Calculated properties

We ran HSE06@PBE on a 2D form of MoSe2 (same cell size and shape as MoS2) and found that its ionization potential (IP) is 5.27 eV.

When Au2Mn (space group I4/mmm) is calculated with rSCAN, the mean atomic volume is 16.7 Å³/atom.